Simulation summary

ordered W<sub>0.75</sub>Mo<sub>0.25</sub>Se<sub>2</sub> (space group Imm2); rVV10; lattice parameter a 3.353 Å; lattice constant b 26.33 Å; c lattice constant 5.809 Å; theoretical density 8.283 g/cc; average nearest-neighbor distance ⟨d<sub>NN</sub>⟩ 2.571 Å; min. W–1NN distance 2.566 Å
MnCdSSe (space group Cm), -1% biaxial strain in the (001) plane; PBEsol; lattice parameter a 14.98 Å; lattice constant b 4.081 Å; c lattice constant 7.185 Å; theoretical density 4.747 g/cc; average nearest-neighbor distance ⟨d<sub>NN</sub>⟩ 2.454 Å; min. S–1NN distance 2.370 Å
V<sub>2</sub>CSi (space group R-3m), +1.5% biaxial strain in the (0001) plane; PBEsol; lattice parameter a 2.914 Å; c lattice constant 18.80 Å; theoretical density 5.114 g/cc; average nearest-neighbor distance ⟨d<sub>NN</sub>⟩ 2.166 Å; min. Si–1NN distance 2.646 Å; longest Si–X distance (X = first-shell neighbor) 2.914 Å
TiGeSi (space group F222), +0.5% biaxial strain in the (001) plane; PBEsol; lattice parameter a 4.901 Å; lattice constant b 8.405 Å; c lattice constant 8.601 Å; theoretical density 5.571 g/cc; average nearest-neighbor distance ⟨d<sub>NN</sub>⟩ 2.572 Å; min. Si–1NN distance 2.571 Å